Computed values

| formula | symmetry | case | functional | remark | shortest Li–N separation, defect charge +2 [angstrom] | distance of the Li atom from the lattice site, charge +2 [angstrom] | shortest Li–N separation, defect charge +1 [angstrom] | distance of the Li atom from the lattice site, charge +1 [angstrom] | shortest Li–N separation, defect charge -4 [angstrom] | distance of the Li atom from the lattice site, charge -4 [angstrom] |
|---|---|---|---|---|---|---|---|---|---|---|
| Ta3N5 | Cmcm | Li on Ta's site, on the 4c site with 6 N neighbours at a mean 2.08 Å | hybrid DFT (HSE06) | this charge state isn't settled | 2.00 | 0.72 | 2.09 | 0.36 | 2.08 | 0.04 |